Computed values

r2SCAN+rVV10 gives monoclinic Cs3NbBr7 in Cm a cell volume per atom of 39.2 Å^3/atom.
DFT (r2SCAN) predicts that tetragonal Mg9GaSn2 in P4/mmm has a mean Bader charge on magnesium atoms of 1.19 e, a mean Bader charge on gallium atoms of -3.77 e and a mean Bader charge on tin atoms of -3.49 e.
r2SCAN+rVV10 gives monoclinic La6SiSb2Te3 in C2/m a mean Bader charge on lanthanum atoms of 1.56 e, a mean Bader charge on silicon atoms of -1.96 e, a mean Bader charge on antimony atoms of -1.67 e and a mean Bader charge on tellurium atoms of -1.36 e.
hybrid DFT (HSE06) predicts that monoclinic Cs2KMn3F12 in C2/c has a calculated smallest direct band-gap energy E_g,dir of 3.71 eV.